Formula & Space group & System & Method & Remark & Result \\
\hline
Sc9Mg3O2 & P-3m1 & - & r2SCAN & - & theoretical Eg 0.00 eV \\
Zr2TaC2Sb2 & R-3m & - & r2SCAN & - & mean atomic volume 18.8 Å³/atom \\
AgMg11Ni12O24 & Cm & - & r2SCAN+U & - & mass density 5.41 g/cc \\
Mg3ZnO4 & I4/mmm & - & HSE06 & - & theoretical Eg 4.40 eV \\
Ni(NO3)2·2H2O & P2_1/c & - & r2SCAN+U+rVV10 & - & mass density 2.68 g/cc; energy relative to competing phases -7 meV/atom \\
Ti4Fe5Sb4 & P-43m & - & r2SCAN & - & bulk modulus K 122 GPa \\
WMoTe4 & Pmmn & - & r2SCAN+rVV10 & - & bulk modulus K 40 GPa \\
K2HgSe & Fm-3m & - & r2SCAN+rVV10 & - & mass density 4.91 g/cc; cohesive energy of the solid 2.25 eV/atom \\
SrLaPrCo2ThO8 & P4mm & - & r2SCAN+U & - & formation energy -3.01 eV/atom \\
Mo3Ge2Si4 & Immm & (101) facet & r2SCAN & - & E_surf 2.09 J/m² \\
Tl4SiCS6 & P-1 & - & r2SCAN+rVV10 & - & theoretical Eg 1.73 eV \\
CaCd2BeTe4 & I-4 & - & r2SCAN+rVV10 & - & bulk modulus K 41 GPa \\
Ni2PdGa3 & Cmmm & (110) facet, spin-unpolarized & r2SCAN & - & E_surf 1.52 J/m² \\
CaSmHf8C3N7 & P2/m & (113) facet & r2SCAN & on (113), N next to Hf, H to Hf and N & Ea(NH3* dissociation, r2SCAN) 0.65 eV; TS energy for NH3 bond scission calculated with the r2SCAN meta-GGA -0.25 eV \\
HfGeAs & P4/nmm & (001) surface & r2SCAN & - & E_vac − EF 5.13 eV \\
NaBa3SrSiS4 & I-4 & - & r2SCAN & - & formation energy -1.92 eV/atom \\
Pt3Si & Cmcm & (151) facet & r2SCAN & on (151), O next to Si, H to Pt & r2SCAN activation energy for H2O dissociation from the gas phase 0.05 eV; Ea(H2O* dissociation, r2SCAN) 0.49 eV; TS energy for H2O bond scission calculated with the r2SCAN meta-GGA 0.05 eV; r2SCAN dissociative adsorption energy of H2O (adjacent fragments) -0.74 eV \\
Ba2Ca2Cu3O8 & I4/mmm & - & r2SCAN & - & mass density 5.64 g/cc; energy relative to competing phases 69 meV/atom; cohesive energy of the solid 4.81 eV/atom; density of states at the Fermi energy 0.20 per eV per atom \\
Nb2VC3 & P4/nmm & (001) facet & r2SCAN & on the second side of (001), O next to Nb, H to C & r2SCAN dissociative adsorption energy of H2O (adjacent fragments) -0.52 eV \\
Y3Pd4 & R-3 & elements: metals & r2SCAN & - & energy cost of the most favourable interchange of two atoms of different species 1.85 eV \\
Mo3SeF24 & Fm-3m & - & HSE06 & - & theoretical Eg 5.87 eV \\
Cd2InGaGe2N6 & I-42d & - & r2SCAN & - & mean atomic volume 13.1 Å³/atom \\
NiSnF8 & Imm2 & - & r2SCAN+rVV10 & - & formation energy -2.10 eV/atom \\
CuAl2-type FeGe2 & - & (101) facet & r2SCAN & - & E_vac − EF 4.53 eV \\